Computed values

NaClO4·H2O (space group C2/c, #15); r2SCAN; modulus of rigidity (G) 7.4 GPa; elastic modulus (E) 19.2 GPa; Poisson ratio (ν) 0.30; calculated density 2.15 g/cm^3; bulk modulus −V(∂P/∂V) 15.5 GPa; universal anisotropy factor A_U 1.2; vs experiment: density 2020 kg/m³, or 2.02 g/cm³ (298 K)
ordered PtTe0.5Se1.5 (space group C2/m, #12); r2SCAN+rVV10; modulus of rigidity (G) 20.0 GPa; elastic modulus (E) 50.9 GPa; Poisson ratio (ν) 0.27; calculated density 8.62 g/cm^3; bulk modulus −V(∂P/∂V) 24.8 GPa; universal anisotropy factor A_U 6.2
Au2La3Si4 (space group C2/m, #12); r2SCAN; modulus of rigidity (G) 57.0 GPa; elastic modulus (E) 143 GPa; Poisson ratio (ν) 0.25; calculated density 7.45 g/cm^3; bulk modulus −V(∂P/∂V) 93.1 GPa; universal anisotropy factor A_U 0.15
BaEr2CuO5 (space group Pnma); r2SCAN; modulus of rigidity (G) 76.2 GPa; elastic modulus (E) 194 GPa; Poisson ratio (ν) 0.27; calculated density 8.53 g/cm^3; bulk modulus −V(∂P/∂V) 139 GPa; universal anisotropy factor A_U 0.38
SiP (space group P-3m1); r2SCAN+rVV10; modulus of rigidity (G) 26.7 GPa; elastic modulus (E) 65.6 GPa; Poisson ratio (ν) 0.23; calculated density 2.36 g/cm^3; bulk modulus −V(∂P/∂V) 24.2 GPa; universal anisotropy factor A_U 11; vs experiment: SiP (Cmc21): density 2.4 g/cm³ (powder)
Ti2CaTeO8 (space group C2/m, #12); r2SCAN; modulus of rigidity (G) 64.2 GPa; elastic modulus (E) 157 GPa; Poisson ratio (ν) 0.23; calculated density 4.47 g/cm^3; bulk modulus −V(∂P/∂V) 62.4 GPa; universal anisotropy factor A_U 4.3
GaPtRh (space group Pnma, #62); r2SCAN; modulus of rigidity (G) 73.9 GPa; elastic modulus (E) 199 GPa; Poisson ratio (ν) 0.35; calculated density 14.2 g/cm^3; bulk modulus −V(∂P/∂V) 219 GPa; universal anisotropy factor A_U 0.09
Al2Au3Pd2 (space group C2/m, #12); r2SCAN; modulus of rigidity (G) 36.9 GPa; elastic modulus (E) 103 GPa; Poisson ratio (ν) 0.39; calculated density 12.9 g/cm^3; bulk modulus −V(∂P/∂V) 152 GPa; universal anisotropy factor A_U 1.8
AuCuSe3 (space group Pnma, #62); r2SCAN; modulus of rigidity (G) 16.9 GPa; elastic modulus (E) 44.3 GPa; Poisson ratio (ν) 0.31; calculated density 7.17 g/cm^3; bulk modulus −V(∂P/∂V) 35.6 GPa; universal anisotropy factor A_U 2.2
Ga2Zn9La3 (space group Immm, #71); r2SCAN; modulus of rigidity (G) 30.0 GPa; elastic modulus (E) 78.8 GPa; Poisson ratio (ν) 0.31; calculated density 6.92 g/cm^3; bulk modulus −V(∂P/∂V) 69.5 GPa; universal anisotropy factor A_U 1.7
MgSc2Sb2 (space group P4/mbm, #127); r2SCAN; modulus of rigidity (G) 38.9 GPa; elastic modulus (E) 98.1 GPa; Poisson ratio (ν) 0.26; calculated density 5.05 g/cm^3; bulk modulus −V(∂P/∂V) 68.1 GPa; universal anisotropy factor A_U 0.08
GaScY2C (space group P4/mmm, #123); r2SCAN; modulus of rigidity (G) 75.8 GPa; elastic modulus (E) 178 GPa; Poisson ratio (ν) 0.17; calculated density 4.77 g/cm^3; bulk modulus −V(∂P/∂V) 90.7 GPa; universal anisotropy factor A_U 0.08
SnZnTeO6 (space group P-31c, #163); r2SCAN; modulus of rigidity (G) 96.6 GPa; elastic modulus (E) 248 GPa; Poisson ratio (ν) 0.28; calculated density 6.74 g/cm^3; bulk modulus −V(∂P/∂V) 191 GPa; universal anisotropy factor A_U 0.26
ZnNiCoTi (space group F-43m, #216); r2SCAN; modulus of rigidity (G) 85.1 GPa; elastic modulus (E) 219 GPa; Poisson ratio (ν) 0.29; calculated density 7.79 g/cm^3; bulk modulus −V(∂P/∂V) 171 GPa; universal anisotropy factor A_U 0.88
ordered Hf0.5Ti0.5Nb3 (space group Cmmm, #65); r2SCAN; modulus of rigidity (G) 30.2 GPa; elastic modulus (E) 85.0 GPa; Poisson ratio (ν) 0.41; calculated density 8.89 g/cm^3; bulk modulus −V(∂P/∂V) 152 GPa; universal anisotropy factor A_U 0.45
LiGeSe2 (space group P-1, #2); r2SCAN; modulus of rigidity (G) 12.4 GPa; elastic modulus (E) 31.4 GPa; Poisson ratio (ν) 0.26; calculated density 4.14 g/cm^3; bulk modulus −V(∂P/∂V) 20.6 GPa; universal anisotropy factor A_U 1.7; vs experiment: LiGeSe2 (triclinic): density 4.255 g/cm³ (calculated from lattice parameters, X-ray)
ordered Ba0.5Ca0.5Au (space group P4/mmm, #123); r2SCAN; modulus of rigidity (G) 18.0 GPa; elastic modulus (E) 47.6 GPa; Poisson ratio (ν) 0.32; calculated density 8.65 g/cm^3; bulk modulus −V(∂P/∂V) 44.1 GPa; universal anisotropy factor A_U 0.19
Au8Ge (space group I4/mmm, #139); r2SCAN; modulus of rigidity (G) 9.5 GPa; elastic modulus (E) 27.7 GPa; Poisson ratio (ν) 0.47; calculated density 17.3 g/cm^3; bulk modulus −V(∂P/∂V) 139 GPa; universal anisotropy factor A_U 1.8
Ti4P3 (space group I-43d, #220); r2SCAN; modulus of rigidity (G) 82.5 GPa; elastic modulus (E) 211 GPa; Poisson ratio (ν) 0.28; calculated density 4.64 g/cm^3; bulk modulus −V(∂P/∂V) 158 GPa; universal anisotropy factor A_U 0.56; vs experiment: density 4.615 g/cm³ (X-ray)
Sn2AuCa2 (space group C2/m, #12); r2SCAN; modulus of rigidity (G) 31.5 GPa; elastic modulus (E) 79.3 GPa; Poisson ratio (ν) 0.26; calculated density 6.45 g/cm^3; bulk modulus −V(∂P/∂V) 54.4 GPa; universal anisotropy factor A_U 0.17
BaNd2PtO5 (space group P4/mbm); r2SCAN; modulus of rigidity (G) 57.8 GPa; elastic modulus (E) 152 GPa; Poisson ratio (ν) 0.31; calculated density 8.53 g/cm^3; bulk modulus −V(∂P/∂V) 137 GPa; universal anisotropy factor A_U 0.28
Ga3Co4Fe (space group P4/mmm, #123); r2SCAN; modulus of rigidity (G) 97.8 GPa; elastic modulus (E) 250 GPa; Poisson ratio (ν) 0.28; calculated density 8.93 g/cm^3; bulk modulus −V(∂P/∂V) 187 GPa; universal anisotropy factor A_U 0.66
CrAl2Cl8 (space group Pca21, #29); r2SCAN+U+rVV10; modulus of rigidity (G) 7.2 GPa; elastic modulus (E) 17.9 GPa; Poisson ratio (ν) 0.24; calculated density 2.30 g/cm^3; bulk modulus −V(∂P/∂V) 11.2 GPa; universal anisotropy factor A_U 0.61
Ni4BiSb12 (space group Im-3); r2SCAN; modulus of rigidity (G) 35.6 GPa; elastic modulus (E) 93.1 GPa; Poisson ratio (ν) 0.31; calculated density 7.97 g/cm^3; bulk modulus −V(∂P/∂V) 80.7 GPa; universal anisotropy factor A_U 0.47
Se2S (space group P21, #4); r2SCAN+rVV10; modulus of rigidity (G) 9.6 GPa; elastic modulus (E) 24.2 GPa; Poisson ratio (ν) 0.26; calculated density 3.93 g/cm^3; bulk modulus −V(∂P/∂V) 12.9 GPa; universal anisotropy factor A_U 3.2
rock-salt ZrN; r2SCAN; modulus of rigidity (G) 157 GPa; elastic modulus (E) 392 GPa; Poisson ratio (ν) 0.25; calculated density 7.25 g/cm^3; bulk modulus −V(∂P/∂V) 264 GPa; universal anisotropy factor A_U 0.38; vs experiment: shear modulus 153 GPa (rock salt, average shear modulus), Young's modulus 500 GPa (cubic), Poisson's ratio 0.25, density 7.09 g/cm³ (cubic, 298 K), bulk modulus 248 GPa
Ga2SrO4 (space group P21/c, #14); r2SCAN; modulus of rigidity (G) 40.0 GPa; elastic modulus (E) 105 GPa; Poisson ratio (ν) 0.31; calculated density 4.89 g/cm^3; bulk modulus −V(∂P/∂V) 88.7 GPa; universal anisotropy factor A_U 0.24
K2CoSe2O6 (space group C2/m, #12); r2SCAN+U; modulus of rigidity (G) 29.1 GPa; elastic modulus (E) 75.3 GPa; Poisson ratio (ν) 0.29; calculated density 3.98 g/cm^3; bulk modulus −V(∂P/∂V) 58.0 GPa; universal anisotropy factor A_U 1.6
Ca3Ni2Ga4 (space group C2/m); r2SCAN; modulus of rigidity (G) 33.1 GPa; elastic modulus (E) 84.4 GPa; Poisson ratio (ν) 0.27; calculated density 4.72 g/cm^3; bulk modulus −V(∂P/∂V) 61.0 GPa; universal anisotropy factor A_U 1.7
γ-Ni31Si12; r2SCAN; modulus of rigidity (G) 75.7 GPa; elastic modulus (E) 204 GPa; Poisson ratio (ν) 0.35; calculated density 7.82 g/cm^3; bulk modulus −V(∂P/∂V) 223 GPa; universal anisotropy factor A_U 0.09; vs experiment: density 7.56 g/cm³ (hexagonal, calculated from X-ray lattice constants); Ni31Si12 (P321): Young's modulus 177 GPa (average for polycrystalline thin film)
PdZr2H2 (space group I4/mmm, #139); r2SCAN; modulus of rigidity (G) 29.1 GPa; elastic modulus (E) 81.7 GPa; Poisson ratio (ν) 0.40; calculated density 7.48 g/cm^3; bulk modulus −V(∂P/∂V) 136 GPa; universal anisotropy factor A_U 1.6
Pt4TaZr (space group C2/m, #12); r2SCAN; modulus of rigidity (G) 80.6 GPa; elastic modulus (E) 216 GPa; Poisson ratio (ν) 0.34; calculated density 17.3 g/cm^3; bulk modulus −V(∂P/∂V) 227 GPa; universal anisotropy factor A_U 1.0